Simulation summary

| Compound | Space group | Functional | V/N [Å^3/atom] |
|---|---|---|---|
| Co2PtRh12 | I4/m | GGA-PBEsol | 13.3 |
| BaSrSnO4 | Cmc2_1 | GGA-PBEsol | 15.6 |